We ran PBEsol on r2SCAN+rVV10 geometries on (001)-oriented polar orthorhombic Hf0.5Zr0.5O2 (space group Pca2_1) between short-circuited (111)-oriented tungsten electrodes (8-cation-layer monodomain ordered-alloy film, abrupt interfaces, body-centered cubic tungsten strained to match, cubic fluorite as the polarization reference) (remark: the same calculation in HSE06 missed its lab check; the electrode is strained by up to 6.7%) and found that its electron barrier height for polarization directed away from the interface is 1.31 eV, its electron Schottky barrier height with polarization pointing toward the interface is 1.89 eV, its Schottky barrier for holes ΦBp (P away from the contact) is 2.75 eV and its hole Schottky barrier height with polarization pointing toward the interface is 2.17 eV.